Q: What does v2-sregTM give for Ca2RhZnO6 in C2/m?
A: The computed VBM–CBM gap is 0.0 eV.

Q: What does HSE give for ScInSi2O7 in #74 (-2% biaxial strain parallel to (001))?
A: The computed VBM–CBM gap is 4.7 eV.

Q: What does HSE06+D3 give for In2Al2STe3 in P3m1 (+1% biaxial strain in the (0001) plane)?
A: The computed VBM–CBM gap is 1.1 eV.

Task: estimate the DFT-LDA result for Ag7Cd intermetallic in #69.
Answer: computed VBM–CBM gap 0.0 eV

Q: What does GW (G0W0@r2SCAN) give for ZrTiSe2H2Br2 in R3m (-2.25% biaxial strain in the (0001) plane, other dimensions held)?
A: The computed VBM–CBM gap is 2.4 eV.

Task: estimate the GGA-PBEsol result for PtAuAg2 intermetallic in #166 (+2.4% axial strain along [0001] at fixed cross-section).
Answer: computed VBM–CBM gap 0.0 eV

Task: estimate the HSE result for CdMg5SSe5 in #156.
Answer: computed VBM–CBM gap 3.2 eV

Q: What does HSE give for cadmium orthostannate (Cd2SnO4) in #55?
A: The computed VBM–CBM gap is 2.0 eV.

Q: What does r2SCAN+D4+SOC give for the mercury zinc sulfide Hg2Zn5S7 in #119?
A: The computed VBM–CBM gap is 1.1 eV.

Task: estimate the GGA-PBEsol result for the europium magnesium silver silicide EuMg2AgSi in #107.
Answer: computed VBM–CBM gap 0.0 eV

Experiment gives unstrained MnB2 (P6/mmm) a band gap of 0 eV (a metal, no gap).
Task: estimate the AM05 result for AlB2-type manganese diboride (+3.38% shear deformation between [1-100] and [0001]).
Answer: computed VBM–CBM gap 0.0 eV

Q: What does revTPSS give for Y2IrCo intermetallic in #123?
A: The computed VBM–CBM gap is 0.0 eV.

Task: estimate the DD-r2SCANH result for Na2ZnSiSe4 in I-42m (on the lattice of Na2CdSiSe4).
Answer: computed VBM–CBM gap 2.4 eV

Q: What does GGA-PBEsol give for Ag2SnSbSe4 in #10 (-3.6% biaxial strain parallel to (001), zero out-of-plane strain)?
A: The computed VBM–CBM gap is 0.0 eV.

Q: What does WC give for Zn4S2SeTe in #123?
A: The computed VBM–CBM gap is 0.0 eV.

Task: estimate the HSE result for CmPd3 in Pm-3m (+1.5% uniaxial strain along [110]).
Answer: computed VBM–CBM gap 0.0 eV